Simulation summary

Formula	Symmetry	Functional	Result
N4Ti2Zr	Fd-3m	r2SCAN meta-GGA	ρ 4.94 g/cc; energy relative to competing phases 116 meV atom⁻¹; crystal binding energy relative to isolated atoms 6.51 eV/atom
Bi4As2Se3	P-3m1	r²SCAN+D4	G-modulus 19 GPa; Young's modulus (Y) 49 GPa